Formula & Functional & Result \\
\hline
Pnma NdBO$_{3}$(101)/Fm$\bar{3}$m PbSe(100) & r²SCAN+rVV10 & interface separation energy 0.55 J/m²; shortest distance across the interface 2.35 Å; interface dipole -0.79 eV \\
P6$_{3}$/mmc Ti$_{3}$AlC$_{2}$(0001)/P$\bar{4}$m2 HgCdTe$_{2}$(100) [zincblende (110)] & r²SCAN+rVV10 & shortest distance across the interface 2.66 Å; interface dipole 0.52 eV \\